rev-vdW-DF2 gives W substituting for V in V2NbC3 [P-3m1] (25% W) a mean density of states in a window of roughly ±0.4 eV centred on E_F of 0.492 states/eV per atom.